First-principles data

Within the study of adsorption in HSE06 (starting from r2SCAN's structures), the (01-11) surface of CuAu2Zn2Ga in P-3m1 is found to have a H adsorption energy (HSE06) of 0.09 eV, an energy of adsorption of CO from the Heyd–Scuseria–Ernzerhof (HSE06) functional of -0.71 eV and a HSE06 adsorption energy difference E_ads(H) − E_ads(CO) of 0.80 eV. PtAlO4 in Cmmm was studied in r2SCAN, where its E_form equals -1.65 eV atom⁻¹. Within r2SCAN, Ca2CuRuO6 in P21/c is found to have a theoretical density of 5.10 g/cc, an energy relative to competing phases of 54 meV per atom, a cohesive energy (E_coh) of 5.04 eV atom⁻¹ and a density of states at the Fermi level of 0.08 per eV per atom. Ca₃Cd₂O₅ in C2/m, no. 12 was studied in r2SCAN+rVV10, where its elastic shear modulus equals 67 GPa and its Young's modulus E equals 171 GPa. The (111) face of Be₈Ge₁₅N₃₂RuZn₈ in P-4, no. 81 was studied in r2SCAN (remark: may be polar), where its surface energy per unit area equals 2.38 J m-2. Within HSE06, lanthanum vanadate in P2₁/c, no. 14 is found to have a calculated smallest valence-to-conduction band separation at the same k-point of 5.37 eV, a theoretical density of 5.05 g/cc and an energy relative to competing phases of 27 meV per atom. CsNb₁₆Si₄Te₁₆ in P4/m, no. 83 was studied in r2SCAN+rVV10, where its theoretical density equals 6.01 g/cc, its energy relative to competing phases equals -20 meV per atom, its cohesive energy (E_coh) equals 5.30 eV atom⁻¹ and its density of states at the Fermi level equals 0.12 per eV per atom. Within r2SCAN, AlLaS₆Si₂ in R3, no. 146 is found to have a theoretical density of 2.93 g/cc, an energy relative to competing phases of 154 meV per atom and a cohesive energy (E_coh) of 4.62 eV atom⁻¹. Within HSE06, La₁₁Nb₄O₂₈Tl in P1, no. 1 is found to have a calculated band gap in the presence of spin-orbit coupling of 3.65 eV, a theoretical density of 6.39 g/cc and an energy relative to competing phases of 20 meV per atom. Within RPBE, the (210) surface of CoNiSi in Pnma (remark: on (210), nearest to Co and Si) is found to have a dissociative adsorption barrier of gas-phase CO (RPBE) of 0.65 eV, a dissociation barrier of adsorbed CO (RPBE) of 2.54 eV, a RPBE transition-state energy for CO dissociation of 0.65 eV and a final-state energy E_FS for CO dissociation (adjacent fragments, RPBE) of -0.45 eV. Ru₃Zn in Pmma, no. 51 was studied in LDA, where its E_form equals 0.05 eV atom⁻¹. Within r2SCANh, beta-gallium nitride is found to have a calculated smallest valence-to-conduction band separation at the same k-point of 2.93 eV, a calculated band gap in the presence of spin-orbit coupling of 2.93 eV, a theoretical density of 6.16 g/cc and an energy relative to competing phases of 8 meV per atom. When GaN (F-43m) is measured, the band gap is 3.3 eV (zincblende, 0 K), the band gap is 3.23 eV (zincblende, direct, modulated photoreflectance) and the density is 6.095 g/cm³ (zincblende).